{"formula": "amorphous In-Ga-Zn-O (In:Ga:Zn = 1:2:1)", "case": "Zn atom (neighbours O at 1.90, 1.94 and 2.00 Å; nearest metal Ga at 2.85 Å; 1.85 Å from the defect) with the most spin in its sphere at an O vacancy (charge +1; the missing O was bonded to 1 Ga and 3 Zn; nearest metals Zn at 1.8 Å, Zn at 1.8 Å, Zn at 2.1 Å, Ga at 2.7 Å and In at 3.5 Å)", "xc": "r2SCAN", "remark": "a learned potential made the glass; it may ionize in a larger cell; this form is never the stable one in HSE06", "s-orbital spin population in the atom's PAW sphere [electrons]": 0.055, "np↑ − np↓ within the atomic PAW sphere [electrons]": 0.046, "spin-up minus spin-down d occupation in the atom's PAW sphere [electrons]": 0.009}